Simulation summary

formula, symmetry, method, remark, energy per atom referenced to the I-4 atomic arrangement [meV/atom]
orthorhombic LiCuGa2S4, "Ama2, orthorhombic", MS2, doubtful: it includes the strain energy of another functional's geometry, 59.51
triclinic In2YAlN4, "P1, triclinic", HSEsol, doubtful: it includes the strain energy of another functional's geometry, -3.488